Computed values

Within r²SCAN, HfSiC2 (P3m1) (on the lattice of TiSiC2) is found to have a calculated E$_{gap}$ of 1.3 eV.

HfTi$_{2}$NbN$_{4}$ (hafnium titanium niobium nitride) (P$\bar{6}$m2, #187) was studied in GGA-PBEsol, where its lowest q = 0 optical phonon frequency ν$_{opt}$ (minus sign if imaginary) equals 96.00 cm⁻¹, its basal-plane resistivity due to electron-phonon scattering at 300 K equals 84.92 micro-ohm cm, its phonon-induced electrical resistivity in the c direction at 300 K equals 15.51 micro-ohm cm, its electron-phonon coupling strength λ equals 0.535 and its electron mean free path at 300 K equals 3.952 nm.